- ScMn2In4 (space group I4/mmm): HSE06 lowest zone-centre optic mode frequency (negative when imaginary) 49.47 cm-1
- Cd2Co5Fe (space group I4/mmm): MACE-MPA-0 (machine-learned potential) lowest zone-centre optic mode frequency (negative when imaginary) 90.58 cm-1
- ordered CaAgBiSe1.5S1.5 (space group Pm): MACE-MPA-0 (machine-learned potential) lowest zone-centre optic mode frequency (negative when imaginary) 20.19 cm-1
- Ca6FNSi2 (space group Fm-3m): PBEsol lowest zone-centre optic mode frequency (negative when imaginary) -56.00 cm-1
- Cl6MoNi (space group R-3): PBEsol lowest zone-centre optic mode frequency (negative when imaginary) 109.6 cm-1
- Co3Ga2B2 (space group Cmmm): PBEsol lowest zone-centre optic mode frequency (negative when imaginary) 76.71 cm-1
- I2Sr2Te (space group R-3m): PBEsol+D3(BJ) lowest zone-centre optic mode frequency (negative when imaginary) 49.68 cm-1, ⟨ε∞⟩ 4.681, long-wavelength index of refraction (isotropic average) 2.164, birefringence n∥ − n⊥ relative to the optic axis -0.070
- Co2TaTi (space group P2_1/m): MACE-MPA-0 (machine-learned potential) lowest zone-centre optic mode frequency (negative when imaginary) 84.42 cm-1